Task: estimate the r2SCAN molecular dynamics result for the recoil ejection of Cl from the surface of H/Si(100)-(2×1) (1 H per dimer atom) + HCl (1.7 nm⁻²) (kick along the outward normal to the Cl atom, which has 1 Cl-Si bond to the surface and is outermost, 1.18 nm² cell at 0 K, one trajectory after a recoil of 4.899 eV).
Answer: sphere-integrated magnetic moment on the Cl after 10.28 fs 0.00 Bohr magnetons, sphere-integrated magnetic moment on the Cl after 22.79 fs 0.00 Bohr magnetons, sphere-integrated magnetic moment on the Cl after 38.19 fs 0.00 Bohr magnetons, sphere-integrated magnetic moment on the Cl after 55.79 fs 0.36 Bohr magnetons, sphere-integrated magnetic moment on the Cl after 79.99 fs 0.46 Bohr magnetons and sphere-integrated magnetic moment on the Cl after 108.59 fs 0.47 Bohr magnetons